First-principles data

rev-vdW-DF2 gives the elementary step cyclo[C(CH3)(O)CHCHCHCH]* → cyclo[C(CH3)(O)CHCCHCH]* + H* on the Rh(100) surface (remark: this method missed its lab check) an activation energy (E_a) relative to the adsorbed reactant state of 0.90 eV. rev-vdW-DF2 gives the reaction Ru(cod)(CO)3* → Ru(cod)(CO)2* + CO* on Ru(0001) precovered with 7.5 O per nm² (1.59 nm² cell, cod: 1,5-cyclooctadiene) (remark: this method missed its lab check on clean surfaces' barriers; a ligand is bound by another atom than usual; the barrier may be far too high, as the path may not begin at the reactant's lowest pose) an activation energy (E_a) relative to the adsorbed reactant state of 0.44 eV. rev-vdW-DF2 gives the reaction CH3OH* → CH2OH* + H* on Ir(111) precovered with 2.5 Me-amd per nm² (1.61 nm² cell, Me-amd: N,N'-dimethylacetamidinate) (remark: this method missed its lab check on clean surfaces' barriers) an activation energy (E_a) relative to the adsorbed reactant state of 0.81 eV, a transition-state energy relative to the separately adsorbed products of 0.86 eV and an energy of the activated complex relative to the reactant in the gas phase of 0.12 eV. optB88-vdW//rev-vdW-DF2 gives HCOOH* → CHOH* + O* on Mo(321) precovered with 9.0 CO/nm² (cell cross-section 1.11 nm^2) (remark: the same calculation in rev-vdW-DF2 missed its lab check on clean surfaces' barriers; the surface itself rearranges; the layer has a lower arrangement that the search missed; the barrier may be too high, as the path starts above the reactants' lowest state; the layer rearranges into a higher form than its reference, and a lower one may exist; the search may have missed a lower arrangement of the layer) an activation energy (E_a) relative to the adsorbed reactant state of 0.34 eV.